{"compound": "InGaZnO4 (amorphous, low density, 5.24 g/cm³)", "system": "Zn atom (bonded to 4 O at 1.93 to 2.08 Å), pristine, quenched model 5", "method": "r²SCAN", "remark": "such values missed their lab check; a learned potential made the glass", "C_Q(⁶⁷Zn) [MHz]": 20.4, "quadrupolar asymmetry parameter ηQ": 0.24}
{"compound": "amorphous indium-zinc oxide (1:5 In:Zn)", "system": "Zn atom (bonded to 4 O at 1.92 to 2.09 Å), pristine, quenched model 2", "method": "r²SCAN", "remark": "such values missed their lab check; a learned potential made the glass", "C_Q(⁶⁷Zn) [MHz]": 27.5, "quadrupolar asymmetry parameter ηQ": 0.83}
{"compound": "a-InGaZnO (In:Ga:Zn = 1:1:2)", "system": "Zn atom (bonded to 4 O; 3.18 Å from the defect) at interstitial H (charge +1; as a hydroxyl; nearest metals Zn at 2.2 Å, Zn at 2.4 Å, Zn at 2.5 Å, Ga at 2.5 Å and In at 2.7 Å)", "method": "LAK on r2SCAN geometries", "remark": "such values missed their lab check; a learned potential made the glass", "C_Q(⁶⁷Zn) [MHz]": -29.0}
{"compound": "a-InGaZnO (In:Ga:Zn = 3:1:2)", "system": "Zn atom (bonded to 4 O; 3.63 Å from the defect) at interstitial H (charge +1; as a hydroxyl; nearest metals Zn at 2.4 Å, In at 2.5 Å, Ga at 2.6 Å, Ga at 2.9 Å and In at 2.9 Å)", "method": "HSE06 on r2SCAN geometries", "remark": "such values missed their lab check; a learned potential made the glass; includes a lasting rearrangement of the glass", "C_Q(⁶⁷Zn) [MHz]": 17.8}